Calculations on tetragonal SnO2(110) with an orthorhombic SnS(100) overlayer with r²SCAN+rVV10 yield a work of separation of 0.67 J/m², a shortest distance across of 2.11 Å and an interface dipole of -1.79 eV.
With r²SCAN+rVV10, we obtain for Fm-3m SrF2(110) on Im-3m Nb(110) (remark: this method missed its lab check) a static permittivity of the film along the normal of 6.42.
With HSE06 + spin-orbit coupling, we obtain for In0.375Al0.625As0.375Sb0.625/Al0.6875Ga0.3125Sb on GaSb(001) an electron barrier from the first layer into the second of 0.298 eV, a hole barrier from the first layer into the second of -0.155 eV, a calculated first layer's gap of 1.192 eV and a calculated second layer's gap of 1.335 eV.
Calculations on cubic Pt(110) with a hexagonal YSi2(11-20) overlayer with r²SCAN+rVV10 yield a work of separation of 4.48 J/m², a shortest distance across of 2.29 Å and a contact potential of -1.62 eV.
Calculations on 6H SiC(10-10) with an orthorhombic KO(110) overlayer with r²SCAN+rVV10 yield a work of separation of 1.64 J/m², a shortest distance across of 1.73 Å and an interface dipole of -3.95 eV.
Calculations on rhombohedral ZrCl2(0001) deposited on rhombohedral NaInSe2(10-14) with r²SCAN+rVV10 with HSE06 band edges yield a valence offset (film less substrate) of 1.09 eV and a conduction offset (film less substrate) of 0.67 eV.
Calculations on the 2D heterostructure MoSSe/ZrSe2 with r²SCAN+rVV10 yield a binding energy of 15.76 meV/Å², a spacing of 3.452 Å and an interface dipole of -0.092 eV.
Calculations on TiSi deposited on Si(111), with Pt segregation with r2SCAN meta-GGA yield an interface energy of 0.91 J/m².